Simulation summary

Within DFT-HSE06, substitutional lutetium on the hafnium site adjacent to substitutional indium on the hafnium site (Lu_Hf–In_Hf) in monoclinic HfO2 (charge -1, spin 1/2, about C1 symmetry, nucleus: O with 2 Hf at 2.01 to 2.03 Å and 1 Lu at 2.25 Å, 2.79 Å from the atom with the most spin) (remark: this charge is never the stable one) is found to have an isotropic part of the ¹⁷O hyperfine tensor of -2.90 MHz, an anisotropic ¹⁷O hyperfine coupling constant b (A∥ = a + 2b) of -4.17 MHz, an oxygen-17 quadrupole coupling constant (QCC) of 1.04 MHz, an electric field gradient asymmetry parameter of 0.48, a Voronoi spin population of the atom of 0.022 electrons and a PAW-sphere s spin population of the atom of 0.001 electrons. Substitutional zirconium on the aluminum site adjacent to substitutional yttrium on the aluminum site (Zr_Al–Y_Al) in sapphire (Al2O3) (charge 0, spin 1/2, about C3 symmetry, nucleus: O with 3 Al at 1.81 to 1.96 Å and 1 Y at 2.08 Å, 4.07 Å from the atom with the most spin, mean of 3 alike) was studied in DD-PBE0 on HSE06 geometries, where its isotropic part of the ¹⁷O hyperfine tensor equals -1.48 MHz, its anisotropic ¹⁷O hyperfine coupling constant b (A∥ = a + 2b) equals -0.62 MHz, its oxygen-17 quadrupole coupling constant (QCC) equals 3.32 MHz and its Voronoi spin population of the atom equals 0.004 electrons.